Simulation summary

rigid-ion Morse (force field) run on TiSiO4 (I41md), +0.75% biaxial strain in the (100) plane finished: energy relative to the unstrained cell = 1.831 meV/atom, mean in-plane stress, positive in tension = 4.096 GPa
PBE+U run on CdTaVO6 (No. 2), P-1 configuration, 67% heteroatomic pairs (remark: doubtful: it includes the strain energy of another functional's geometry) finished: energy relative to the Cm order = -6.449 meV/atom
optB88-vdW run on GeO (No. 64) finished: calculated band gap = 1.89 eV
GGA-PBE run on Ba4PdO6 (R-3c), +2.4% biaxial strain in the (10-10) plane, other dimensions held finished: hole mass (harmonic mean over directions) = 1.470 m_e, energy relative to the unstrained cell = 9.549 meV/atom, mean in-plane stress, positive in tension = 3.601 GPa
CHGNet 0.3.0 (machine-learned potential) run on V2CN (No. 164), -2% uniaxial strain parallel to [0001] finished: energy relative to the unstrained cell = 4.674 meV/atom, uniaxial stress, positive in tension = -7.739 GPa
GGA-PBE run on Ba2HgB2O6 (No. 166) finished: electron effective mass = 0.39 electron masses
GGA-PBEsol run on HgZn3Se4 (No. 156) finished: shear modulus (Hill average) = 22.86 GPa, Young's modulus (Hill average) = 60.85 GPa, elastic constant C11 = 88.97 GPa, elastic constant C12 = 45.48 GPa, elastic constant C13 = 39.05 GPa
MACE-MPA-0+D3(BJ) (machine-learned potential) run on wolframite-type ScTaO4 finished: volume = 11.8 Å³ per atom
GGA-PBEsol run on GaAlP2 (P-4m2), on the lattice of GaAlAs2 finished: elastic constant C33 = 93.66 GPa, elastic constant C44 = 53.54 GPa
MACE-MPA-0 (machine-learned potential) run on FeB (No. 62), biaxially strained by -0.5% in the (001) plane finished: energy relative to the unstrained cell = 0.596 meV/atom, mean in-plane stress, positive in tension = -2.486 GPa
PBE0 run on SnGeSeTe (Pmn21) finished: calculated band gap = 1.18 eV
SevenNet-0 (machine-learned potential) run on Cd2SSe (No. 166) finished: volume = 22.3 Å³ per atom